Formula, Case, Theory, Remark, Result
dissociation of adsorbed HCOOH to adsorbed HCO and OH on the Rh(111) surface with CH2CHCH2 preadsorbed at a coverage of 3.0 nm⁻², slab area 1.01 × 10⁻¹⁴ cm² per cell, harmonic transition-state theory on RPBE//rev-vdW-DF2, -, log10 of the backward rate constant in site⁻¹ s⁻¹ at 300 °C and unit coverages 10.0
monoclinic ZrO2(-111) ALD starting surface with 4.5 bridging hydroxyls (OH) per nm², "reaction (O)2Zr(C5H5)(NMe2)* + H2O → (O)2Zr(C5H5)(OH)* + HNMe2 (co-reactant's ligand exchange; following O-H* + ZrCp(NMe2)3 → O-Zr(C5H5)(NMe2)2* + HNMe2 and then O-H* + O-Zr(C5H5)(NMe2)2* → (O)2Zr(C5H5)(NMe2)* + HNMe2; the grafted Zr is bonded to three O of the surface), slab model with a 1.33 nm² lateral cell", transition-state theory on rev-vdW-DF2//r2SCAN+rVV10, r2SCAN+rVV10 missed its lab check on barriers, log10(k/s⁻¹) from the adsorbed state at 400 °C 7.6
gas-phase negative ion formation via e⁻ + GeFCl → GeF + Cl⁻, -, ωB97M-V//ωB97X-D3(BJ), not checked against measurements, thermodynamic threshold (T = 0 K) 0.64 eV
c-boron nitride, "F_i, q = -1, n_def = 1 × 10²⁰ cm⁻³, no scattering by free carriers", HSE06 (partly with r2SCAN force constants) + T-matrix and Boltzmann transport, the same calculation in r2SCAN missed its lab check on dopants that give free carriers; the defect's scattering is probably a little low, avg. phonon-defect relaxation rate 1/τ_def (f = 3 THz) 0.51 ns⁻¹; avg. phonon-defect relaxation rate 1/τ_def (f = 4 THz) 1.7 ns⁻¹; avg. phonon-defect relaxation rate 1/τ_def (f = 6 THz) 11 ns⁻¹; avg. phonon-defect relaxation rate 1/τ_def (f = 8 THz) 320 ns⁻¹; avg. phonon-defect relaxation rate 1/τ_def (f = 12 THz) 130 ns⁻¹; avg. phonon-defect relaxation rate 1/τ_def (f = 16 THz) 170 ns⁻¹
"B/P co-doped amorphous silica (3 B and 2 P per 14 Si, Si28B6P4O75 supercell)", "reaction P-O + NH3 → P-NH2 + H-O of one molecule with one P-O bond, average of 3 typical bonds", r2SCAN on r2SCAN+rVV10 geometries, "barely checked against measurements; the glass is a bond-switching model; probably about 0.2 eV too low, to judge by coupled cluster on molecules; at some sites a higher saddle may lie on the way; at some sites the H passes by way of another atom; at some sites it includes the molecule's move from another atom, where it may react more easily", barrier height from the molecule's lowest-energy configuration adjacent to the bond 2.08 eV
reaction Cu(CF3C(O)CC(CF3)O)(hfac)* → Cu(hfac)* + CF3C(O)CC(CF3)O* on Cu(111), hfac: hexafluoroacetylacetonate, rev-vdW-DF2, this method missed its lab check; the saddle has no imaginary mode on a rigid slab, activation energy from the adsorbed reactant 0.11 eV
hafnon (hafnium silicate), "(V_O–V_Si) defect complex, charge -1, spin 1/2, about C1 symmetry, nucleus: Si with 4 O at 1.62 to 1.63 Å, 5.46 Å from the atom with the most spin", r2SCAN on HSE06 geometries, this charge is never the stable one; the isotropic part lacks core polarization, A_iso(²⁹Si) -0.90 MHz; anisotropic ²⁹Si hyperfine constant b (A∥ = a + 2b) -0.21 MHz
PF3 on IrAl(110) with mixed Al/Ir termination, slab area 1.02 × 10⁻¹⁴ cm² per cell, r2SCAN+rVV10//rev-vdW-DF2, "not checked against measurements; a forced packing, past saturation", mean adsorption energy per adsorbate at 6.8 per nm² (negative values mean binding) -1.50 eV; mean adsorption energy per adsorbate at 7.8 per nm² (negative values mean binding) -0.69 eV